aqueous [Cu(H2P2O7)(H2O)2]⁻ ion, distorted T-shaped, singlet, ligand bound by 1 phosphoryl O, protonated at phosphoryl O ×2; ligand, in any protonation state: pyrophosphate | ωB97M-V/SMD//B3LYP-D4 with no outer waters | Wiberg bond order from Cu to the ligand's phosphoryl O 0.22 | minimum copper–water Wiberg bond index 0.07 | maximum copper–water bond order (Wiberg) 0.17